Computed values

We ran PBEsol on the (100) surface of D022 VNi3 in I4/mmm (5.2 Å film) and found that its density of electronic states g(E) within roughly 0.2 eV on either side of the Fermi level is 1.438 states/eV per atom.
When trigonal PtSeTe in P3m1 is calculated with PBE, the density of electronic states g(E) within roughly 0.2 eV on either side of the Fermi level is 0.327 states/eV per atom and the mean Fermi velocity ⟨v_F⟩ is 4.839 10⁵ m/s.
When a monoclinic ordered In₀.₅Al₀.₅Sb(010) slab in Cm (d_slab = 5.7 Å) is calculated with PBE (remark: doubtful), the density of electronic states g(E) within roughly 0.2 eV on either side of the Fermi level is 0.299 states/eV per atom.
When a tetragonal NbTiO₄(100) slab in I-4m2 (d_slab = 5.9 Å) is calculated with revPBE, the density of electronic states g(E) within roughly 0.2 eV on either side of the Fermi level is 0.339 states/eV per atom, the electron spin polarization in an energy window around E_F is 25.38 % and the largest local magnetic moment (spin contribution) is 0.266 μB.
We ran LDA (VWN) on the (001) surface of rock-salt InN in Fm-3m (11.8 Å film) (remark: doubtful) and found that its density of electronic states g(E) within roughly 0.2 eV on either side of the Fermi level is 0.111 states/eV per atom.
We ran LDA on the (010) surface of TiGeSi in C2/c (4.2 Å film) and found that its density of electronic states g(E) within roughly 0.2 eV on either side of the Fermi level is 0.774 states/eV per atom.
We ran PBEsol on an orthorhombic Mn₂AuAl(110) slab in Pmmm (d_slab = 9.0 Å) and found that its density of electronic states g(E) within roughly 0.2 eV on either side of the Fermi level is 0.845 states/eV per atom, its electron spin polarization in an energy window around E_F is -52.88 % and its largest local magnetic moment (spin contribution) is 3.451 μB.
We ran WC on gamma′-Ni₃Ga and found that its density of electronic states g(E) within roughly 0.2 eV on either side of the Fermi level is 0.902 states/eV per atom, its mean Fermi velocity ⟨v_F⟩ is 2.401 10⁵ m/s, its electron spin polarization in an energy window around E_F is -41.19 % and its largest local magnetic moment (spin contribution) is 0.278 μB.
When a fcc La(001) slab (d_slab = 10.3 Å) is calculated with r2SCAN (remark: doubtful), the density of electronic states g(E) within roughly 0.2 eV on either side of the Fermi level is 1.902 states/eV per atom.
We ran SCC-DFTB (tight binding) on the (111) surface of Ag in Fm-3m (12.0 Å film) and found that its density of electronic states g(E) within roughly 0.2 eV on either side of the Fermi level is 0.355 states/eV per atom.
When an orthorhombic HfTiNbN₃(010) slab in Imm2 (d_slab = 4.4 Å) is calculated with PBE (remark: doubtful), the density of electronic states g(E) within roughly 0.2 eV on either side of the Fermi level is 0.484 states/eV per atom.
We ran revPBE on a trigonal Cu₂Al₃(0001) slab in P-3m1 (d_slab = 10.1 Å) (remark: doubtful: the k-mesh, or the interpolation on it, may be too coarse) and found that its density of electronic states g(E) within roughly 0.2 eV on either side of the Fermi level is 0.426 states/eV per atom.
We ran PBE+D3(BJ) on a trigonal AuCu₃Sn₄(10-10) slab in P-3m1 (d_slab = 7.2 Å) and found that its density of electronic states g(E) within roughly 0.2 eV on either side of the Fermi level is 0.527 states/eV per atom.
When an atomically thin sheet of monoclinic HfPtS₂Te₂ in Pm (2 ML) is calculated with RPBE, the density of electronic states g(E) within roughly 0.2 eV on either side of the Fermi level is 0.234 states/eV per atom.
When the (010) surface of TiTaAl4 in Amm2 (5.8 Å film) is calculated with r2SCAN, the density of electronic states g(E) within roughly 0.2 eV on either side of the Fermi level is 0.531 states/eV per atom.
We ran PBEsol on the (110) surface of W6C5 in C2/m (4.4 Å film) and found that its density of electronic states g(E) within roughly 0.2 eV on either side of the Fermi level is 0.546 states/eV per atom.